{"compound": "β-Si3N4(0001) with 6.0 × 10¹⁴ NH2/cm² and 6.0 × 10¹⁴ NH/cm²", "system": "etch step (*N)2(*NH)TiF + HF(g) + H2O(g) → (*N)2TiF2···*NH2 + H2O(g) (HF adding across the Ti-N back bond (to *NH), with H2O as the proton's relay; Ti in place of the reacting Si atom), 1.50 nm² cell", "method": "HSE06-D3(BJ)//r²SCAN+rVV10 with a ωB97M-V cluster correction", "remark": "not checked against measurements", "co-adsorption energy of both molecules before reaction (negative if bound) [eV]": -1.17, "reaction energy (from the separated reactants to the separated products) [eV]": -0.92, "reaction energy (from the separated reactants to the adsorbed products, before desorption) [eV]": -1.29, "desorption energy of the gaseous product [eV]": 0.37}
{"compound": "Si(111):H (1 H per top Si)", "system": "etch step (*Si)3Si(OH) + H2O(g) + H2O(g) → (*Si)2Si(OH)2 + *SiH + H2O(g) (H2O breaking the Si-Si back bond, with a second H2O as the proton's relay), 1.15 nm² cell", "method": "HSE06-D3(BJ)//r²SCAN+rVV10 with a ωB97M-V cluster correction", "remark": "not checked against measurements", "co-adsorption energy of both molecules before reaction (negative if bound) [eV]": -0.81, "reaction energy (from the separated reactants to the separated products) [eV]": -0.10, "reaction energy (from the separated reactants to the adsorbed products, before desorption) [eV]": -0.35, "desorption energy of the gaseous product [eV]": 0.25}
{"compound": "α-cristobalite SiO2(101) with 4.9 single silanols per nm²", "system": "etch step (*CH2)2(*O)SiF + HF(g) + HF(g) → (*CH2)(*O)SiF2 + *CH3 + HF(g) (HF breaking the Si-C back bond, with a second HF as the proton's relay; CH2 in place of two of the site's O neighbours), 1.63 nm² cell", "method": "rev-vdW-DF2//r²SCAN+rVV10", "remark": "not checked against measurements", "co-adsorption energy of both molecules before reaction (negative if bound) [eV]": -1.15, "reaction energy (from the separated reactants to the separated products) [eV]": -0.81, "reaction energy (from the separated reactants to the adsorbed products, before desorption) [eV]": -1.16, "desorption energy of the gaseous product [eV]": 0.35}
{"compound": "Si0.5Ge0.5(100)-(2×1) slab with every dimer atom bonded to a single H", "system": "etch step (*Si)2GeF2 + HF(g) + H2O(g) → (*Si)GeF3 + *SiH + H2O(g) (HF breaking the Ge-Si back bond, with H2O as the proton's relay; once the site has reacted with 1 HF), at a site where one Ge atom starts bonded to F at 1.74, F at 1.76, Si at 2.39, Si at 2.39 Å, 1.22 nm² cell", "method": "ωB97M-V//r²SCAN+rVV10", "remark": "not checked against measurements; one random arrangement of the alloy", "co-adsorption energy of both molecules before reaction (negative if bound) [eV]": -0.96, "reaction energy (from the separated reactants to the separated products) [eV]": -0.03, "reaction energy (from the separated reactants to the separated products, at the best site found) [eV]": -0.34, "reaction energy (from the separated reactants to the adsorbed products, before desorption) [eV]": -0.45}